Computed values

According to DFT-PBEsol, monoclinic MoWTaSi₆ [Cm, #8] (+1.5% shear deformation between [100] and [010]) has an average nearest-neighbor distance ⟨dNN⟩ of 2.608 Å, a shortest W–neighbor distance in the first coordination shell of 2.605 Å and a longest W–neighbour distance in the first coordination sphere of 2.655 Å.

At the DFT-PBEsol level, Cu2CdSnS4 [I-42m] (on the lattice of Cu2ZnSnS4) shows an average nearest-neighbor distance ⟨dNN⟩ of 2.281 Å and an avg. NN distance at the Cd site (4 neighbors) of 2.471 Å.

At the DFT-PBEsol level, Sn2SeTe [Cm] (+1.5% uniaxial strain along [001], other dimensions held) shows an average nearest-neighbor distance ⟨dNN⟩ of 2.983 Å, a shortest Te–neighbor distance in the first coordination shell of 3.068 Å and a longest Te–neighbour distance in the first coordination sphere of 3.284 Å.

At the DFT-PBE level, AlTi2VO8 [I-4] (on the lattice of AlHf2VO8) shows an average nearest-neighbor distance ⟨dNN⟩ of 1.855 Å and an avg. NN distance at the Ti site (8 neighbors) of 2.186 Å.

At the DFT-PBEsol level, tetragonal Cs₃BrI₂ [P4/mmm, #123] ((001) in-plane biaxial strain of +1.5%, no out-of-plane cell relaxation) shows an average nearest-neighbor distance ⟨dNN⟩ of 3.850 Å, a shortest Br–neighbor distance in the first coordination shell of 3.792 Å and a longest Br–neighbour distance in the first coordination sphere of 3.792 Å.

According to DFT-PBE, Zr2Fe2AsI [R3m] (+2.4% shear strain between [1-100] and [0001]) has an average nearest-neighbor distance ⟨dNN⟩ of 2.526 Å, a shortest As–neighbor distance in the first coordination shell of 2.565 Å and a longest As–neighbour distance in the first coordination sphere of 2.932 Å.

According to DFT (LDA), a two-dimensional (2D) nanosheet of NiSBr has an average nearest-neighbor distance ⟨dNN⟩ of 2.259 Å, a z_max − z_min of the atomic positions of 5.286 Å, a unit-cell parameter a of 3.313 Å, a length of lattice vector b of 4.528 Å and an avg. NN distance at the Ni site (6 neighbors) of 2.293 Å.

According to PBE+D3(BJ), hexagonal ZrWSe₄ [P-6m2, #187] (in the unit cell of WMoSe₄) has an average nearest-neighbor distance ⟨dNN⟩ of 2.580 Å and an avg. NN distance at the Zr site (6 neighbors) of 2.630 Å.